{"formula": "AsGaSe5Sr2", "sg": "Cmc21, no. 36", "case": "(010) surface, top layer a half layer of Se, then Se", "xc": "r²SCAN+rVV10", "theoretical gap at face [eV]": 0.97}
{"formula": "CoF6MgZn", "sg": "P-31c, no. 163", "case": "(11-20) surface, top layer 3 F, then MgZnCo", "xc": "r²SCAN+U", "theoretical gap at face [eV]": 4.11}
{"formula": "CaSr5Te6", "sg": "C2/m, no. 12", "case": "(010) surface, top layer Sr2Te2, then SrCaTe2", "xc": "r²SCAN+rVV10", "theoretical gap at face [eV]": 1.66}
{"formula": "BiO7Y3", "sg": "P-1, no. 2", "case": "(102) surface, top layer 3 O, then 3 O and O", "xc": "DFT (r2SCAN)", "theoretical gap at face [eV]": 1.45}
{"formula": "LiSr3RuO6", "sg": "R-3c", "case": "(01-12) surface, ending in half a plane of LiSr over O", "xc": "DFT (r2SCAN)", "theoretical gap at face [eV]": 1.62}
{"formula": "F3ISn2", "sg": "Cmcm, no. 63", "case": "(172) surface, top layer F3ISn2, then F3ISn2", "xc": "DFT (r2SCAN)", "theoretical gap at face [eV]": 2.81}
{"formula": "C3Ca3Cl2", "sg": "Cmcm, no. 63", "case": "(130) surface, top layer Cl, then Ca", "xc": "DFT (r2SCAN)", "theoretical gap at face [eV]": 1.36}
{"formula": "CsH3Mg", "sg": "R-3m, no. 166", "case": "(10-14) surface, top layer a half layer of Mg2H2, then 2 H", "xc": "DFT (r2SCAN)", "theoretical gap at face [eV]": 3.28}
{"formula": "GeO2", "sg": "Pna21, no. 33", "case": "(100) surface, top layer O, then Ge, O and O", "xc": "DFT (r2SCAN)", "theoretical gap at face [eV]": 3.06}
{"formula": "Ba3CoO9Ru2", "sg": "Cmcm, no. 63", "case": "(001) surface, top layer a half layer of Co, then BaO3", "xc": "r²SCAN+U", "theoretical gap at face [eV]": 0.96}
{"formula": "O10UV3", "sg": "P-1, no. 2", "case": "(100) surface, top layer 2 O, then O", "xc": "r²SCAN+U", "theoretical gap at face [eV]": 0.69}
{"formula": "AgAsO4Sr", "sg": "Cmcm, no. 63", "case": "(010) surface, top layer a half layer of O, then Ag", "xc": "DFT (r2SCAN)", "theoretical gap at face [eV]": 1.67}
{"formula": "C14H16CdN2O6S", "sg": "C2/c, no. 15", "case": "(010) surface, top layer 2 H (out of H2S), then 2 C (out of C6H4O4), 2 H, a half layer of C, 2 H, C4H4O4 (out of C6H4O4), S (out of H2S) and C2N2", "xc": "r²SCAN+rVV10", "theoretical gap at face [eV]": 2.83}
{"formula": "Ba2HfMgSe5", "sg": "Cmc21, no. 36", "case": "(100) surface, top layer Ba2HfMgSe5, then Ba2HfMgSe5", "xc": "r²SCAN+rVV10", "theoretical gap at face [eV]": 0.84}
{"formula": "Ba4HfO12Ru3", "sg": "R-3m, no. 166", "case": "(10-11) surface, top layer a half layer of Hf, then Ba", "xc": "DFT (r2SCAN)", "theoretical gap at face [eV]": 0.07}
{"formula": "defect chalcopyrite Ga2Te4Zn", "case": "(110) surface, top layer a half layer of GaTe2, then Te", "xc": "r²SCAN+rVV10", "theoretical gap at face [eV]": 1.12}
{"formula": "BiS6Sc3", "sg": "P21/m, no. 11", "case": "(001) surface, top layer Sc, then S", "xc": "DFT (r2SCAN)", "theoretical gap at face [eV]": 1.84}
{"formula": "BaSiO3", "sg": "C2/c", "case": "(110) surface, ending in half a plane of Ba over O, O, Ba and Si", "xc": "DFT (r2SCAN)", "theoretical gap at face [eV]": 3.73}
{"formula": "F6NiSn", "sg": "R-3, no. 148", "case": "(10-11) surface, top layer a half layer of Ni, then F", "xc": "r²SCAN+U", "theoretical gap at face [eV]": 4.32}
{"formula": "B2Cd3O6", "sg": "Pnnm, no. 58", "case": "(011) surface, top layer O, then CdO", "xc": "DFT (r2SCAN)", "theoretical gap at face [eV]": 2.11}
{"formula": "Ag3BiS3", "sg": "R3c, no. 161", "case": "(11-20) surface, top layer Ag, then AgS2", "xc": "DFT (r2SCAN)", "theoretical gap at face [eV]": 1.12}
{"formula": "Al2O6Se", "sg": "Pnnm, no. 58", "case": "(101) surface, top layer O, then AlO", "xc": "DFT (r2SCAN)", "theoretical gap at face [eV]": 3.47}
{"formula": "H3O9P3Sc2", "sg": "P63/m, no. 176", "case": "(10-11) surface, top layer H, then O and ScPO2", "xc": "DFT (r2SCAN)", "theoretical gap at face [eV]": 5.01}
{"formula": "Ag2BaP2Sr", "sg": "P-3m1, no. 164", "case": "(10-11) surface, top layer a half layer of Sr, then Ag", "xc": "r²SCAN+rVV10", "theoretical gap at face [eV]": 0.37}
{"formula": "Cl5Pa", "sg": "C2/c, no. 15", "case": "(001) surface, top layer Cl, then Cl and PaCl", "xc": "r²SCAN+rVV10", "theoretical gap at face [eV]": 2.48}
{"formula": "ZnB3O4(OH)3", "sg": "P21/c", "case": "(011) surface, ending in H (out of ZnH) over half a plane of H, O, Zn (out of ZnH) and BO2H", "xc": "DFT (r2SCAN)", "theoretical gap at face [eV]": 4.93}
{"formula": "BaSn(PO4)2", "sg": "C2/m", "case": "(11-2) surface, ending in O over O and 2 O", "xc": "DFT (r2SCAN)", "theoretical gap at face [eV]": 3.68}
{"formula": "Bi5La3O12", "sg": "I-43m, no. 217", "case": "(100) surface, top layer a half layer of La2Bi4, then Bi", "xc": "DFT (r2SCAN)", "theoretical gap at face [eV]": 3.08}
{"formula": "Gd2GeO5", "sg": "Pnma, no. 62", "case": "(100) surface, top layer Ge, then O, a half layer of O, a half layer of O and Gd", "xc": "DFT (r2SCAN)", "theoretical gap at face [eV]": 1.30}
{"formula": "chalcopyrite AlGaN2", "case": "(102) surface, top layer AlGaN2, then AlGaN2", "xc": "DFT (r2SCAN)", "theoretical gap at face [eV]": 2.71}
{"formula": "IrLa2MgO6", "sg": "P21/c, no. 14", "case": "(010) surface, top layer 2 O, then La", "xc": "DFT (r2SCAN)", "theoretical gap at face [eV]": 0.29}
{"formula": "BaO3Pt", "sg": "P63mc, no. 186", "case": "(21-30) surface, top layer O, then O, Ba and O", "xc": "DFT (r2SCAN)", "theoretical gap at face [eV]": 1.60}